Computed values

Q: What does DFT (LDA) give for SnGe5 [C2/m] (+1% biaxial strain in the (001) plane)?
A: The average volume per atom is 23.9 Å³ per atom.

Task: estimate the DFT-r2SCAN result for Li6SbBi [R-3m] (+1% biaxial strain in the (0001) plane).
Answer: average volume per atom 18.4 Å³ per atom

Q: What does DFT-PBEsol give for LiO3W [#167]?
A: The average volume per atom is 10.4 Å³ per atom.

Task: estimate the r2SCAN+D3(BJ) result for Ga6SSe3Te2 [#8].
Answer: average volume per atom 26.4 Å³ per atom